Computed values

Q: What does PBE give for Co2CrGe in No. 225?
A: The maximum local magnetic moment is 2.04 Bohr magnetons, the net magnetization is 0.99 T, the absolute value of the spin polarization at EF is 100 % and the energy by which FM order is favored over the best competing order is 76 meV per magnetic atom.

Q: What does r2SCAN+rVV10 give for SnGe4Te5 in No. 8?
A: The calculated E_gap is 0.37 eV.

Task: estimate the LDA result for K2AgF6 in C2/m (compare: mixture).
Answer: DFT-LDA atomic volume 13.50 Å3/atom, energy of formation ΔEf (DFT-LDA) -2.014 eV per atom and maximum local magnetic moment (LDA) 0.32 Bohr magnetons

Task: estimate the HSE06 result for (HClO)(BrClO) in No. 4.
Answer: calculated Eg (direct) 3.09 eV

Task: estimate the DD-r2SCANH with spin-orbit coupling result for Sr3PbTe4 in Pm-3m.
Answer: calculated E_gap 0.90 eV

Task: estimate the HSE06 result for Ba2HfSnO6 in No. 164.
Answer: volume 14.8 Å3/atom

Q: What does r²SCAN give for SrCaSi2N4 in P21?
A: The volume is 12.5 Å3/atom.

Task: estimate the r2SCAN+U result for Rb5Ni2Pd3F15 in No. 194.
Answer: volume 15.4 Å3/atom

Task: estimate the r2SCAN+U result for KNaNiF5 in No. 47.
Answer: density 3.03 g/cc and energy above the convex hull of competing phases 62 meV per atom

Task: estimate the r²SCAN result for Ag2ScInS4 in No. 166.
Answer: calculated E_gap 0.96 eV

Q: What does r2SCAN+U give for Al3CrO6 in No. 148?
A: The volume is 8.8 Å3/atom.

Q: What does r2SCAN+rVV10 give for cubic RbGeBr3 in Pm-3m?
A: The total magnetic moment per atom is 0.00 Bohr magnetons per atom.